r²SCAN+rVV10 run on Re(0001) with a terrace Br coverage of 3.8 nm⁻², etch step *ReBr + *Br → ReBr2(g) (the Re is an adatom, and takes Br from the terrace), 1.05 nm² cell (remark: not checked against measurements) finished: ΔEr for forming the adsorbed products, before they desorb = 0.42 eV, reaction energy to the most stable adsorbed product state found = -0.08 eV
optB88-vdW//rev-vdW-DF2 run on reaction (Cp)* → cyclo[CCHCHCHCH]* + H* on Ni/Si-terminated NiSi(010) (axes b < a < c) (remark: not checked against measurements) finished: reaction energy with each species adsorbed separately = 0.25 eV
rev-vdW-DF2 run on dissociation of adsorbed CH2CC into adsorbed CHCC and H on the Al/Ir-terminated IrAl(110) surface (remark: not checked against measurements) finished: reaction energy with each species adsorbed separately = 0.58 eV
RPBE//rev-vdW-DF2 run on TiH(NH2)* → TiH* + NH2* on N/Ti-terminated TiN(100) (remark: this method puts whole depositions too far uphill) finished: reaction energy with each species adsorbed separately = 1.74 eV
rev-vdW-DF2 run on elementary step WO2I2* + * → WOI2* + O* on W(110) (remark: this method puts whole depositions too far uphill) finished: reaction energy with each species adsorbed separately = -0.36 eV
r²SCAN+rVV10//rev-vdW-DF2 run on reaction CH2CH* + O* → C2H2* + OH* on the Ru(10-11) surface (remark: not checked against measurements) finished: reaction energy with each species adsorbed separately = -0.17 eV
RPBE//rev-vdW-DF2 run on dissociation of cyclo[CH2CH2CHCHCH2CHCHCH]* into cyclo[CH2CHCHCHCH2CHCHCH]* and H* on the Si-terminated PtSi(011) surface (axes b < a < c) (remark: not checked against measurements; the surface itself rearranges) finished: reaction energy with each species adsorbed separately = -0.41 eV
optB88-vdW//r²SCAN+rVV10 run on clean Mo(110), reaction GaCl3 → GaCl2* + Cl* at a full inhibitor layer of (dimethylamino)trimethylsilane (bound by SiMe3(NMe2) → SiC5H14N* + ½ H2; 2.0 per nm²), 1.54 nm² cell (remark: not checked against measurements; other bonds change too; the inhibitors move aside, over an unknown barrier) finished: reaction energy from the separated reactants to the adsorbed products = -4.15 eV
optB88-vdW//rev-vdW-DF2 run on *SiHI → *SiI + *H on Mo5Si3(110) (Si-terminated) (remark: not checked against measurements) finished: reaction energy with each species adsorbed separately = -0.20 eV
ωB97M-V//r²SCAN+rVV10 run on amorphous HfO2 with 6.7×10¹⁴ OH/cm², reaction AlMe3 → AlMe2* + Me* (AlMe3 = trimethylaluminium), 1.19 nm² cell (remark: not checked against measurements; one patch of a glass that a learned potential made) finished: reaction energy from the separated reactants to the adsorbed products = -1.76 eV
rev-vdW-DF2//r²SCAN+rVV10 run on amorphous SiO2 with 4.1×10¹⁴ OH/cm², reaction [C2H3O2]* + WF6 → F* + [C2H3O2]WF5 at a full inhibitor layer of acetic acid (bound by AcOH + OH* → C2H3O2* + H2O; 3.4 per nm²), less one molecule per cell,, 1.45 nm² cell (remark: not checked against measurements; one patch of a glass that a learned potential made; the slab has a lower form) finished: reaction energy from the separated reactants to the adsorbed products = -0.77 eV, ΔE_rxn (separated reactants → separated products) = 0.04 eV
r²SCAN+rVV10//rev-vdW-DF2 run on reaction Ta(N(CH3)2)3(NH)* → Ta(HN(CH3)2)(N(CH3)2)2N* on N-terminated ε-TaN(10-11) (remark: this method puts whole depositions too far uphill) finished: reaction energy with each species adsorbed separately = 0.49 eV
rev-vdW-DF2//r²SCAN+rVV10 run on bare silicon (001) wafer surface, 2×1 reconstructed, reaction SiH2Cl2(g) → SiHCl2* + H* (dissociative adsorption) at facing atoms of two dimer rows (bare Si and bare Si), 2.36 nm² cell (remark: not checked against measurements; a state with two lone dangling bonds may have a lower, spin-polarized form) finished: reaction energy with the separated reactants as the zero of energy, to the product = -1.78 eV
rev-vdW-DF2 run on the reaction CH3NH2* → CH2NH2* + H* on Ir(111) (remark: not checked against measurements) finished: reaction energy with each species adsorbed separately = -0.17 eV
RPBE//rev-vdW-DF2 run on CHC* → C2* + H* step on ruthenium/silicon-terminated CsCl-type RuSi(110) (remark: not checked against measurements) finished: reaction energy with each species adsorbed separately = 0.86 eV
r²SCAN on r²SCAN+rVV10 geometries run on MgAl2O4 glass, reaction Al-O + H2O → Al-OH + H-O of one molecule with one Al-O bond, mean over 3 typical bonds (remark: the same calculation in r2SCAN+rVV10 missed its lab check on reaction energies; a learned potential made the glass; the search is unsure in glasses with a metal; many such bonds gave no path; at some sites the attacked bond doesn't fully break; at some sites it includes a lasting rearrangement of the glass) finished: energy of reaction from the separated gas molecule and glass, negative when energetically favored = 0.53 eV